Computed values

H<sub>2</sub>* dissociation to 2 H* on Ru(10-15) pre-covered with 14.8 H atoms/nm² (slab area 1.35 × 10⁻¹⁴ cm² per cell) was studied in harmonic transition-state theory on optB88-vdW//rev-vdW-DF2 (remark: the same calculation in rev-vdW-DF2 missed its lab check on clean surfaces' barriers; an adsorbed state may be short-lived; it may split as it lands; the layer has a lower arrangement that the search missed), where its log10(k<sub>1</sub>/s⁻¹), forward step, T = 200 °C equals 12.8, its log10(k<sub>1</sub>/s⁻¹), forward step, T = 300 °C equals 12.9 and its log10(k<sub>1</sub>/s⁻¹), forward step, T = 400 °C equals 12.9.
the gas-phase dissociative ionization e⁻ + Bi(NMe2)3 → Bi(NMe2)2 + NMe2⁺ (rearranged) + 2 e⁻ was studied in CCSD(T)//ωB97X-D3(BJ) (remark: not checked against measurements), where its reaction threshold energy from thermochemistry at 0 K equals 7.73 eV.
Within binary-encounter-Bethe (BEB) theory on G0W0 levels//ωB97X-D3(BJ), gaseous Ni(CO)3(py) (name: tricarbonyl(pyridine)nickel) (remark: not checked against measurements) is found to have a total electron ionization cross section at 50 eV of 23.7 Å², a total electron ionization cross section at 70 eV of 26.1 Å², a total electron ionization cross section at 100 eV of 26.5 Å², a total electron ionization cross section at 200 eV of 22.7 Å², a total electron ionization cross section at 500 eV of 14.4 Å² and a total electron ionization cross section at 1000 eV of 9.02 Å².
The reaction La* + 3 F* + 2 PEt3(g) → La vacancy + LaF3(PEt3)2(g) at a top La atom (originally bonded to 9 F) on LaF<sub>3</sub> (0001) (periodic surface cell, 1.33 nm² in area) was studied in ωB97M-V//r²SCAN+rVV10 (remark: not checked against measurements), where its ΔE<sub>rxn</sub> per atom removed (overall reaction) equals 4.75 eV.
the gas-phase ligand exchange TaH2(CH3)Cl2 + AlH3 → TaH3Cl2 + AlH2(CH3) was studied in PW6B95-D3(BJ)//ωB97X-D3(BJ) (remark: not checked against measurements), where its ΔH<sub>rxn</sub> at 298 K equals -1.8 kJ mol⁻¹.
NaCl-type ZnO with Y on 12.5% of cation sites, compensated by 6.25% cation-site vacancies (unstressed, disorder represented by a single Zn<sub>39</sub>Y<sub>6</sub>O<sub>48</sub> quasirandom cell) was studied in r²SCAN+rVV10, where its cell volume per cation equals 20.44 Å3.
CH<sub>3</sub>CH<sub>2</sub>I* → CH<sub>2</sub>CH<sub>2</sub>I* + H* on Mo(110) precovered with 1.7 C<sub>6</sub>H<sub>6</sub>/nm² (slab area 1.75 × 10⁻¹⁴ cm² per cell) was studied in RPBE//rev-vdW-DF2 (remark: the saddle is mainly another motion than the bond's breaking; a reactant or product has no intact minimum; further bonds break past the saddle), where its forward activation barrier from the adsorbed reactant equals 0.14 eV.
Within PBEsol ΔSCF on r²SCAN+rVV10 geometries, an As atom (in AsH2; bonded to 2 H, and to Si of the surface) of reacted AsH3 (split into AsH2 (on Si) and H (on Si)) on adsorbate-free (100) surface of Si<sub>0.5</sub>Ge<sub>0.5</sub> with p(2×2)-ordered tilted dimers (coverage 0.82 × 10¹⁴ cm⁻²) (remark: not checked against measurements; one random arrangement of the alloy; other products may be lower) is found to have a shift in As 3d5/2 core ionisation energy relative to arsenic attached to 3 H in AsH<sub>3</sub> gas of -2.70 eV.
the gas-phase addition W((CH3)3CN)2(N(CH3)2)2 + CH3OH → W((CH3)3CNH)((CH3)3CN)(N(CH3)2)2(CH3O) was studied in ωB97X-D3(BJ), where its W Hirshfeld charge (product) equals 0.69 e.
Within r²SCAN-D4/SMD//B3LYP-D4, the aqueous SiF<sub>3</sub>-OSiH<sub>3</sub> + HF<sub>2</sub>⁻ reaction (Si–O cleavage, SiO<sub>2</sub> cluster model) (associative path, 1 extra explicit water, 1 M etchant) (remark: this method missed its lab check; the change with temperature is unreliable; with so few waters the barrier may be far off) is found to have a log10(k<sub>Eyring</sub>/s⁻¹) per bond at 80 °C with 1 mol/L etchant of 7.9.
In<sub>2</sub>O<sub>3</sub> (Ia-3) doped with molybdenum to 4.8×10²⁰ cm⁻³ (1.56% of the indium sites) (neutral dopants periodically arranged on sites of symmetry -3 with 6-fold oxygen coordination, undoped lattice constants from r2SCAN, SOC omitted) was studied in TASK on r²SCAN geometries (remark: not checked against measurements), where its calculated undoped host band gap equals 2.666 eV.
Within DFT-r2SCAN, Cu at the Σ5 (310)[001] symmetric tilt grain boundary in fcc Ir (substituting for Ir, 4.28 solute atoms per nm²) is found to have a minimum Cu-Ir distance of 2.74 Å, a Cu solute Bader net charge of 0.39 e and an expansion normal to the boundary relative to the clean boundary of -0.05 Å.
Within DFT-r2SCAN, Fd-3m diamond containing 1.4×10²¹ cm⁻³ of substitutional As (0.781% of all C sites) (regularly spaced neutral dopants, constrained to the pristine r2SCAN cell, no SO coupling) (remark: the same calculation in HSE06 missed its lab check) is found to have a Fermi energy referenced to the VBM of 4.473 eV, an electron optical effective mass of 0.415 m_e and an unscreened plasma energy ħω_p of 2.14 eV.
Within DFT-r2SCAN, an O atom (neighbours Ga at 1.82 Å (which has 4 O), Zn at 1.91 Å (4 O), Zn at 2.04 Å (4 O)) in amorphous Ga-Zn oxide (Ga:Zn = 1:1) (defect-free, quenched sample 7) (remark: not checked against measurements; a learned potential made the glass) is found to have an initial-state ΔBE(O 1s) vs. the O mean in the defect-free film of -0.46 eV.
Within BEEF-vdW on rescaled rev-vdW-DF2 geometries, subsurface interstitial S under the Si-terminated MnP-type RhSi(011) surface (axes b < a < c, 1.3 S atoms/nm², most stable site 2.15 to 4.3 Å deep) (remark: the same calculation in rev-vdW-DF2 missed its lab check on pure metals; a whole plane shifted sideways, so it may depend on the slab's size) is found to have an E<sub>abs</sub>(S) relative to gas-phase H<sub>2</sub>S minus H<sub>2</sub> (negative = energetically favorable) of 3.03 eV and an E − E(S on surface) of 3.87 eV.
Within ωB97M-V//ωB97X-D3(BJ), the reactant complex of the gas-phase oxidative addition MoCp2 + GeH4 → MoH(GeH3)Cp2 (triplet spin state) (remark: not checked against measurements) is found to have a relative enthalpy at 298 K (vs. separated reactants) of -9.9 kJ mol⁻¹.
The recoil ejection of Br from the surface of initially bare amorphous HfO2, then modified (added HBr: 0.8 per nm²) (kick along the outward normal to the Br atom, which has 1 Br-Hf bond to the surface and is outermost, 1.19 nm² cell at 0 K) was studied in DFT-r2SCAN (remark: not checked against measurements; a learned potential made the glass), where its unrelaxed binding energy of Br (cost of removal as a neutral atom, all atoms fixed) equals 4.99 eV.
An In atom (bonded to 5 O; 2.93 Å from the defect) at interstitial H (charge -1; as a hydroxyl; nearest metals Ga at 2.5 Å, In at 2.7 Å, In at 2.9 Å, In at 2.9 Å and In at 3.0 Å) in amorphous phase of In-Ga-Zn-O with 3:2:1 cation stoichiometry was studied in LAK on r²SCAN geometries (remark: such values missed their lab check, which had only other elements; a learned potential made the glass; it may ionize in a larger cell; metals trap two of the electrons, and in HSE06 such forms are almost never as stable as charge +1; includes a lasting rearrangement of the glass), where its ¹¹⁵In quadrupole coupling C_Q (eQV_zz/h) equals -61 MHz.
The C–N complex (C<sub>S</sub>–N<sub>S</sub>) in 2H-tungsten disulfide (P6<sub>3</sub>/mmc, #194) (2H polytype, at the measured lattice, charge -1, C3v symmetry, atom: the defect's C, with 1 N and 3 W as neighbours) was studied in DFT-r2SCAN, where its on-site force constant along the stiffest axis (all other atoms fixed) equals 24.4 eV/Å², its second-largest eigenvalue of the single-atom Hessian (all other atoms frozen) equals 24.1 eV/Å² and its on-site force constant along the softest direction (all other atoms fixed) equals 14.3 eV/Å².
4H-SiC(0001):H (1 ML H on the top Si layer) after substitution of 6.1 H nm⁻² by Cl (periodic surface cell, 0.98 nm² in area) was studied in r²SCAN+rVV10 (remark: on the hexagonally stacked one of this polytype's two terraces; this method missed its lab check on level shifts), where its E<sub>VBM</sub> − E<sub>vac</sub> for the upper half of the slab equals -7.02 eV and its conduction band edge of the slab's upper half on the absolute (vacuum) scale equals -3.97 eV.
V_O + N near the Al<sub>2</sub>O<sub>3</sub>/Ge(001) interface (0.4 Å into amorphous Al<sub>2</sub>O<sub>3</sub> from interface 1, the upper Ge(001) face against Al<sub>2</sub>O<sub>3</sub>) was studied in DFT-HSE06 (remark: one site in one model; shallow levels aren't counted), where its stable defect charge at E<sub>F</sub> − E<sub>V</sub> = 0, with E<sub>V</sub> that of Ge equals 0.00 e and its thermodynamically stable charge state for E<sub>F</sub> at the Ge CBM equals -1 e.
an unsupported 6-cation-layer (111) slab cleaved from ferroelectric o-ZrO<sub>2</sub> (Pca21) (P ∥ c, 1 × (OH⁻ at +P, H⁺ at −P), 2 Gd_Zr + 1 V_O per 46 Å² cell, dopants in the +P surface cation layer) was studied in r²SCAN on r²SCAN+rVV10 geometries (remark: the same calculation in r2SCAN+rVV10 missed its lab check; includes a lasting rearrangement of the host; the doped film is only metastable with the dopants in the middle), where its seg. energy w.r.t. mid-slab (favorable if negative) equals -1.034 eV per Gd.
The band of the N-H stretch of hydrogen-bonded NH2 bonded to Hf and Si (one mode per cell) at the reacting site after the step N-H* + HfCl4 → N-HfCl3* + HCl on β-Si3N4(0001) with 6.0 NH2 and 6.0 NH per nm² (1.5 nm² cell) was studied in DFT-PBEsol (remark: such values missed their lab check in r2SCAN+rVV10; the product may have lower forms), where its harmonic normal-mode frequency equals 3163 cm⁻¹.
an O vacancy with 2 N in place of 2 O beside it near the interface of amorphous SiO2 on amorphous InGaZnO4 (model 2) (0.5 Å into the amorphous InGaZnO4 from interface 2) was studied in TASK (remark: one site in one model; the glass itself may hold the carrier; involves a charge at which two N have bonded as N2 or its anion; a nearby site is lower; a lower state of another sort isn't counted; the defect moves or rebonds away from this site; includes a wider rearrangement of the stack; an unsure charge correction; the same calculation in HSE06 missed its lab check), where its (+3/0) charge transition level above the VBM of amorphous InGaZnO<sub>4</sub> equals 0.98 eV.